First-principles data

Task: estimate the r2SCAN molecular dynamics result for the recoil ejection of AlH from the surface of clean Al(111) surface after addition of 7.3 H/nm² (kick along the outward normal to the group AlH as a whole, which has 2 Al-Al and 3 Al-H bonds to the surface and whose Al lies 1.58 Å below the highest atom, 0.83 nm² cell at 0 K, one trajectory after a recoil of 3.967 eV, the departing fragment being the kicked atoms with any ligands that hung on them, less any that have broken away) (remark: the fragment may still share charge with the slab where its flight was stopped).
Answer: fragment magnetic moment from atomic-sphere integration, t = 10.15 fs 0.00 Bohr magnetons, fragment magnetic moment from atomic-sphere integration, t = 21.87 fs 0.00 Bohr magnetons, fragment magnetic moment from atomic-sphere integration, t = 37.5 fs 0.00 Bohr magnetons, fragment magnetic moment from atomic-sphere integration, t = 55.28 fs 0.00 Bohr magnetons and fragment magnetic moment from atomic-sphere integration, t = 72.87 fs 0.00 Bohr magnetons

Q: What does r2SCAN molecular dynamics give for the recoil ejection of HfF from the surface of HfO₂(-111) in its monoclinic phase, terminated by 2.3 terminal and 2.3 bridging OH per square nanometre, with OH then replaced by F at a density of 3.1 per square nanometre (HfF given 22.6 eV along the outward surface normal as one unit, bound by 5 Hf-O and 1 Hf-F bonds, Hf 1.85 Å beneath the top atom, 1.31 nm² cell, T = 0 K, one MD run, leaving fragment counted as the kicked atoms and any ligands that stayed on them, without those that detached) (remark: may be off, as the trajectory didn't conserve energy well)?
A: The fragment magnetic moment from atomic-sphere integration, t = 11.8 fs is 0.00 Bohr magnetons, the fragment magnetic moment from atomic-sphere integration, t = 22.3 fs is 0.00 Bohr magnetons, the fragment magnetic moment from atomic-sphere integration, t = 35.8 fs is 0.00 Bohr magnetons, the fragment magnetic moment from atomic-sphere integration, t = 49.3 fs is 0.00 Bohr magnetons, the fragment magnetic moment from atomic-sphere integration, t = 65.8 fs is 0.00 Bohr magnetons and the fragment magnetic moment from atomic-sphere integration, t = 86.8 fs is 0.00 Bohr magnetons.